DFT results

We ran r2SCAN on r2SCAN+rVV10 geometries on one Ar atom in non-crystalline SiOCN with 11 atom % H (represented by Si40O40N18C10H14) (at the bottleneck of one simulation cell, in a ring of 8 Si, 1 C, 2 N and 5 O atoms, centered 2.12 Å from the nearest atom of the unperturbed glass, shortest contact Ar–H 2.34 Å) (remark: not checked against measurements; the glass is a bond-switching model) and found that its gas permeation barrier, taken as the maximum insertion energy along the easiest path through the glass with respect to the free gas is 0.70 eV and its bottleneck energy of the easiest diffusion path through the glass, relative to the most stable site is 0.75 eV.